Computed values

## Zr2IrP in P21/m, (010) surface, 3.8 Å film
r2SCAN meta-GGA results
mean nearest-neighbor separation: 2.553 Å
z_max − z_min of the slab's atomic positions: 2.031 Å
minimum interatomic distance: 2.548 Å

## orthorhombic CuGeO₃, nanosheet, layer count 2
rVV10 results
remark: not the ground state
mean nearest-neighbor separation: 1.824 Å
vertical distance between the top and bottom atoms: 11.23 Å
average interlayer distance d: 4.974 Å

## CuScB(100) surface in Cmcm, film thickness 3.4 Å
r2SCAN meta-GGA results
mean nearest-neighbor separation: 2.138 Å
z_max − z_min of the slab's atomic positions: 2.807 Å
minimum interatomic distance: 1.728 Å

## CrCoP₂(001) surface in P2₁/m, film thickness 17.3 Å
r2SCAN meta-GGA results
mean nearest-neighbor separation: 2.231 Å
z_max − z_min of the slab's atomic positions: 16.52 Å
minimum interatomic distance: 2.147 Å

## Nb₃SiN(110) surface in Cmcm, film thickness 6.3 Å
r2SCAN meta-GGA results
mean nearest-neighbor separation: 2.174 Å
z_max − z_min of the slab's atomic positions: 5.374 Å
minimum interatomic distance: 2.035 Å

## Sr₂P(110) surface in Fd-3m, film thickness 11.0 Å
r2SCAN meta-GGA results
mean nearest-neighbor separation: 2.904 Å
z_max − z_min of the slab's atomic positions: 8.406 Å
minimum interatomic distance: 2.827 Å

## MoReS4 in Pmmn, sheet, 2 layers
r2SCAN+D3(BJ) results
mean nearest-neighbor separation: 2.383 Å
vertical distance between the top and bottom atoms: 9.372 Å
average interlayer distance d: 6.142 Å

## Pt₄Rh(10-11) surface in R-3m, film thickness 7.1 Å
r2SCAN meta-GGA results
mean nearest-neighbor separation: 2.668 Å
z_max − z_min of the slab's atomic positions: 6.273 Å
minimum interatomic distance: 2.635 Å

## Ni₄Co₄Mn(100) surface in I4/mmm, film thickness 3.7 Å
DFT (PBEsol) results
mean nearest-neighbor separation: 2.331 Å
z_max − z_min of the slab's atomic positions: 2.332 Å
minimum interatomic distance: 2.245 Å

## MnTl₂Cl₂Br₄(101) surface in I4/mmm, film thickness 5.7 Å
HSE06 hybrid DFT results
mean nearest-neighbor separation: 2.572 Å
z_max − z_min of the slab's atomic positions: 2.895 Å
minimum interatomic distance: 2.267 Å

## ZrSe₂I₂ in C2/m, nanosheet, layer count 4
HSE06+D3 results
mean nearest-neighbor separation: 2.649 Å
vertical distance between the top and bottom atoms: 25.88 Å
average interlayer distance d: 7.207 Å

## ZnAuMg₂Ba(100) surface in I4mm, film thickness 4.5 Å
r2SCAN meta-GGA results
mean nearest-neighbor separation: 2.745 Å
z_max − z_min of the slab's atomic positions: 3.143 Å
minimum interatomic distance: 2.541 Å